Calculated properties

| compound | space group | system | method | remark | result | expt. |
|---|---|---|---|---|---|---|
| (11-1) Al16Zn8Li16Se39 surface | P1 | - | r²SCAN+rVV10 | - | surface energy 0.70 J/m² | - |
| Na2Si2O5 | Cmme | - | HSE06 | - | calculated band gap 5.87 eV | - |
| (0001) Sn4Ta3Ti6C6 surface | R-3m | - | r²SCAN | - | work function 5.04 eV | - |
| Pt5Na3 | P4/mmm | - | r²SCAN | - | density 13.38 g/cm³; cohesive energy 4.04 eV/atom; states at Fermi level 0.637 per eV per atom | - |
| Th2CmO6 | Immm | - | r²SCAN | - | volume 14.2 Å³ per atom | - |
| beta-YF3 | - | gap: HSE06, wavelength: 589, thickness: 500 | r²SCAN with independent particles and HSE06's gap, at 589 nm | - | refractive index at 589 nm, if that lies below the direct gap 1.57; birefringence at 589 nm, if that lies below the direct gap 0.036 | - |
| L12 TiAl3 | Pm-3m | - | r²SCAN | - | density 3.45 g/cm³; energy above competing phases 33 meV/atom; cohesive energy 4.27 eV/atom; states at Fermi level 0.55 per eV per atom | TiAl3 (D0_22, I4/mmm): density 3.45 g/cm³ |
| ScLiTe2 | R-3m | - | r²SCAN | - | volume 26.2 Å³ per atom | - |
| InZr3N | Pm-3m | - | r²SCAN | - | volume 18.3 Å³ per atom | - |
| Sn13AcLaBa13O42 | P1 | - | B3LYP | - | volume 14.8 Å³ per atom | - |
| PtGe2O6 | P42/mnm | - | r²SCAN | - | net moment 0.00 μB per atom | - |
| Zr5TlB8Bi | P3m1 | - | r²SCAN+rVV10 | - | bulk modulus 120 GPa | - |
| Nb7Ba2O8S2 | I4/mmm | - | r²SCAN | - | calculated band gap 0.00 eV | - |
| Na2ScInS4 | P2/m | - | r²SCAN+rVV10 | - | net moment 0.00 μB per atom | - |
| Nd2Ge2O7 | Fd-3m | - | HSE06 | 4f levels left out | calculated band gap 4.32 eV | - |
| BePb2Si2O7 | P-421m | - | DD-r²SCANH with spin-orbit coupling | - | calculated band gap 5.18 eV | - |